{"compound": "gas-phase conversion of RhCl(PF3)2 to RhI(PF3)2 via protonolysis by HI with release of HCl", "method": "ωB97M-V//ωB97X-D3(BJ)", "remark": "this method missed its lab check on transition metals' reaction enthalpies", "enthalpy change from reactants to products at 298 K [kJ mol⁻¹]": -32.2, "Gibbs free energy of the products relative to the reactants at 100 °C and 1 bar [kJ mol⁻¹]": -29.4, "Gibbs free energy of the products relative to the reactants at 200 °C and 1 bar [kJ mol⁻¹]": -28.5, "Gibbs free energy of the products relative to the reactants at 300 °C and 1 bar [kJ mol⁻¹]": -27.7, "Gibbs free energy of the products relative to the reactants at 400 °C and 1 bar [kJ mol⁻¹]": -26.8}
{"compound": "the gas-phase reaction Ni(EtCp)2 → NiH(EtCp) + cyclo[C(CHCH3)CHCHCHCH]", "method": "r²SCAN+rVV10//PBE0-D3(BJ)", "remark": "not checked against measurements", "molar enthalpy of reaction at 298 K [kJ mol⁻¹]": 268.4}
{"compound": "gas-phase reaction NbH3Cp2 → NbH2Cp2 + H", "method": "ωB97M-V//PBE0-D3(BJ)", "remark": "not checked against measurements", "molar enthalpy of reaction at 298 K [kJ mol⁻¹]": 249.3}
{"compound": "gas-phase reaction SiH3(GeH3) → SiH2 + GeH4", "method": "ωB97M-V//PBE0-D3(BJ)", "reaction enthalpy change, ΔH_rxn (298 K) [kJ mol⁻¹]": 233.3, "reaction Gibbs energy, ΔrG, at T = 298 K and p = 1 bar [kJ mol⁻¹]": 194, "reaction Gibbs energy, ΔrG, at T = 500 K and p = 1 bar [kJ mol⁻¹]": 167, "reaction Gibbs energy, ΔrG, at T = 700 K and p = 1 bar [kJ mol⁻¹]": 141}
{"compound": "gas-phase reaction of RhCl(CO) with HCl giving the oxidative-addition product RhHCl2(CO)", "method": "ωB97M-V//ωB97X-D3(BJ)", "remark": "this method missed its lab check on transition metals' reaction enthalpies", "enthalpy change from reactants to products at 298 K [kJ mol⁻¹]": -75.8, "Gibbs free energy of the products relative to the reactants at 100 °C and 1 bar [kJ mol⁻¹]": -25.2, "Gibbs free energy of the products relative to the reactants at 200 °C and 1 bar [kJ mol⁻¹]": -11.7, "Gibbs free energy of the products relative to the reactants at 300 °C and 1 bar [kJ mol⁻¹]": 1.7, "Gibbs free energy of the products relative to the reactants at 400 °C and 1 bar [kJ mol⁻¹]": 15.1}
{"compound": "gas-phase reaction AlH3(NMe3) + H2O → AlH2(OH)(NMe3) + H2", "method": "ωB97M(2)//PBE0-D3(BJ)", "remark": "not checked against measurements", "reaction enthalpy change, ΔH_rxn (298 K) [kJ mol⁻¹]": -119.6}
{"compound": "gas-phase reaction Ti(NEt2)4 + H2O → Ti(NEt2)3(OH) + HNEt2", "method": "PBE0-D3(BJ)", "remark": "not checked against measurements", "reaction enthalpy change, ΔH_rxn (298 K) [kJ mol⁻¹]": -60.9, "molar reaction entropy Δ_rS_m at 298 K and 1 bar [J/(mol K)]": 52}
{"compound": "gas-phase reaction SbH2(NEtMe) → SbH2(NHMe) + C2H4", "method": "CCSD(T)//PBE0-D3(BJ)", "remark": "not checked against measurements", "reaction enthalpy change, ΔH_rxn (298 K) [kJ mol⁻¹]": 74.6}